{"compound": "Ba2MgZn3Al4", "space_group": "P-4m2, tetragonal", "system": "neutral V_Al (site 1 of 3), 30-site supercell", "method": "DFT-r2SCAN", "mean density of states in a window of roughly ±0.4 eV centred on EF [states/eV per atom]": 0.513}